Computed values

tetragonal ZrIr₄Sn₆(0 0 1) [I-42m, no. 121], 14.4 Å thick
functional: r2SCAN meta-GGA
surface formation energy: 1.07 J/m2

monoclinic In₂Ga₂AlAs₃Sb₂ [Cm, no. 8]
functional: MS1
remark: doubtful: it includes the strain energy of another functional's geometry
enthalpy of mixing ΔH_mix from the R3m end members Ga₄AlAs₃Sb₂ and In₄AlAs₃Sb₂: 9.041 meV per atom

orthorhombic FeAl₆ [Cmcm, no. 63], Sn_{Fe}, 1 out of 4
functional: HSE06 hybrid DFT
substitution energy: 3.00 eV

monoclinic Hf₃ZrZn₂In₅ [Pm, no. 6]
functional: r2SCAN meta-GGA
density: 9.813 g/cc
average nearest-neighbour interatomic distance: 2.803 Å
unit-cell edge length a: 7.496 Å
unit-cell parameter b: 3.164 Å
length of lattice vector c: 9.536 Å
lattice angle β of the conventional cell: 94.90 °

monoclinic Ge₄SeTe₃ [Pm, no. 6], V_{Te}[0] (site 2 of 2), simulation box of 32 atoms
functional: WC
calculated maximum gap around the Fermi energy: 0.284 eV
calculated E_gap (HOMO-LUMO): 0.284 eV

HfPt4S4Se6 [C2/m], sheet, 2 layers
functional: r2SCAN+D3(BJ)
ionisation energy: 5.65 eV

Y2AuCuSi2 [P-6m2], Zn substituting for Cu, 1 in 4
functional: HSE06 hybrid DFT
mean density of states in a window of roughly ±0.4 eV centred on E_F: 0.360 states/eV per atom

orthorhombic Ti₂Fe₄AlGa [Pmma, no. 51], Hf_{Ti} (14-fold site), 12.5% Hf doping
functional: r2SCAN meta-GGA
remark: doubtful: the cells may be in different spin or electronic states, so their differences needn't come from the stated change
unit-cell edge length a: 4.269 Å
unit-cell parameter b: 5.669 Å
length of lattice vector c: 8.547 Å
average bond length at the dopant site (14 nearest neighbors): 2.751 Å
change in cell volume per atom: 2.873 %

CdHg2Zn3Te6 [Pmm2]
functional: N12
calculated energy band gap: 0.28 eV

TiMoReS6 [Cm], sheet, 2 layers
functional: r2SCAN+D3(BJ)
work function Φ: 5.61 eV

cubic CoNiCuAl [F-43m, no. 216], Ge_{Al}, 1 out of 8
functional: PET-MAD-S 1.6 (machine-learned potential)
substitution energy: 0.43 eV

monoclinic Cs₂NbBr₂I₄ [C2/m, no. 12]
functional: r2SCAN meta-GGA
cell volume per atom: 41.7 A^3/atom